First-principles data

A Si atom (bonded to 4 Si at 2.34 to 2.35 Å; 2.7 Å from the defect's centre; 7.2 Å into the Si from the Si/SiO2 interface at the channel's lower face) at interstitial H (charge -1; 7.4 Å into the Si from the Si/SiO2 interface at the channel's lower face) in a stack of HfO₂/SiO₂/Si(001) was studied in HSE (remark: one small model of the interface), where its intrinsic-atomic-orbital (IAO) charge of Si (ground state) equals 0.00 e.